ordered Zn0.5Cd0.5SnO3 (space group R3), uniaxial strain ε = +1.2% along [0001] by PBE => calculated lowest direct band-gap energy E_dir 1.195 eV
ordered Zn2Ge0.5Si0.5O4 (space group I-4) by HSE06@PBE => calculated lowest direct band-gap energy E_dir 4.359 eV